DFT results

crystal, symmetry, case, theory, remark, result
BaPtIn₃, #129, "neutral Pt vacancy, 30-atom simulation cell", HSE06, -, density of states within about 0.4 eV of the Fermi energy 0.408 states/eV per atom
CrAu₁₂In₃, #123, -, WC, -, density of states within about 0.4 eV of the Fermi energy 0.366 states/eV per atom; spin polarisation of the electronic states near the Fermi level -0.05 %; largest local spin magnetic moment μ_spin 3.829 μ_B
Ni₂In₃, #164, "Ta on the In site (6-fold site), on 1 of 18 sublattice sites", SCAN+rVV10, -, density of states within about 0.4 eV of the Fermi energy 0.359 states/eV per atom
ZrSe3, P21/m, "Ir substituting for Se (site 3 of 3), 1 in 24", HSE06+D3(BJ), -, density of states within about 0.4 eV of the Fermi energy 0.015 states/eV per atom; total spin magnetic moment of the cell 1 μ_B; largest local spin magnetic moment μ_spin 0.844 μ_B
YNi₂Zn₃, #191, "Hf on the Y site, on 1 of 6 sublattice sites", r2SCAN, -, density of states within about 0.4 eV of the Fermi energy 0.568 states/eV per atom
Cu₄Zn₄Al, #139, "Hg on the Zn site, on 1 of 12 sublattice sites", r2SCAN, -, density of states within about 0.4 eV of the Fermi energy 0.235 states/eV per atom
Mg₉CdAu₆, #174, near configuration, optB88-vdW, -, density of states within about 0.4 eV of the Fermi energy 0.304 states/eV per atom
Mg₉In₄, #87, "Ca on the Mg site (site 3 of 3), on 1 of 27 sublattice sites", HSE06, -, density of states within about 0.4 eV of the Fermi energy 0.350 states/eV per atom
Ti₃ZnAl₂, #123, "Pb on the Al site, on 1 of 18 sublattice sites", r²SCAN+rVV10, -, density of states within about 0.4 eV of the Fermi energy 0.825 states/eV per atom
Co5Pt7, Cm, "Ir substituting for Co (site 4 of 5), 1 in 15", LDA, -, density of states within about 0.4 eV of the Fermi energy 1.236 states/eV per atom; spin polarisation of the electronic states near the Fermi level -34.68 %; total spin magnetic moment of the cell 30.97 μ_B; largest local spin magnetic moment μ_spin 1.834 μ_B
Nb3Ru, Fm-3m, "Hf substituting for Nb (next to 8 Nb), 1 in 24", rev-vdW-DF2, "doubtful: the k-mesh, or the interpolation on it, may be too coarse", density of states within about 0.4 eV of the Fermi energy 0.638 states/eV per atom
Zr₃CN₂, #187, "F on the N site (site 1 of 2), on 1 of 12 sublattice sites", LDA, "doubtful: the average over energy may be far from the value at the Fermi level itself, and can even change the other way", density of states within about 0.4 eV of the Fermi energy 0.278 states/eV per atom